| compound | symmetry | case | functional | remark | energy of substitution [eV] |
|---|---|---|---|---|---|
| tetragonal ZrNi2Si2 (zirconium nickel silicide) | I4/mmm, No. 139 | lithium incorporated on the nickel sublattice, 1 in every 10 substituted | r2SCAN+rVV10 | - | 0.94 |
| T′-La2CuO4 | I4/mmm, No. 139 | rhenium incorporated on the copper sublattice, 1 in every 5 substituted | PBEsol | - | -0.36 |
| tetragonal Sc3ZnAl2 intermetallic | P4/mmm, No. 123 | gallium incorporated on the zinc sublattice, 1 in every 4 substituted | rev-vdW-DF2 | doubtful: it includes the strain energy of another functional's geometry | -0.44 |
| hexagonal Rh2Al5 intermetallic | P63/mmc, No. 194 | platinum incorporated on the rhodium sublattice (9-fold site), 1 in every 8 substituted | HSE06 | - | 0.29 |
| Nb2Pt9Al | P4/mmm | Zn substituting for Pt (site 3 of 4), 1 in 18 | r2SCAN+D3(BJ) | - | 1.08 |
| orthorhombic CuGeO3 | Pmma | As substituting for Ge, 1 in 8 | r2SCAN+D3(BJ) | not the ground state | 2.24 |
| HfPtS2Se2 | P-3m1 | I substituting for Se, 1 in 8 | PET-OMat-S (machine-learned potential) | doubtful: it includes the strain energy of another functional's geometry | 0.70 |
| Y5InGa2 | Fmmm | Tl substituting for In, 1 in 4 | PBEsol | - | 0.09 |
| Ca2PtNiN | P4/mmm | Pd substituting for Pt, 1 in 6 | HSE06 | - | 0.23 |
| δ-Pd2Al3 | P-3m1, No. 164 | zinc incorporated on the palladium sublattice, 1 in every 18 substituted | PBEsol | - | 1.83 |
| triclinic HfTa2Pt2S10 (hafnium tantalum platinum sulfide) | P-1, No. 2 | arsenic incorporated on the sulfur sublattice (next to 1 Hf and 2 Ta), 1 in every 20 substituted | r2SCAN+D3(BJ) | - | 1.81 |
| tetragonal LaYCu2O2Te2 | P4mm, No. 99 | iodine incorporated on the tellurium sublattice (site 1 of 2), 1 in every 8 substituted | SG4 | - | 0.77 |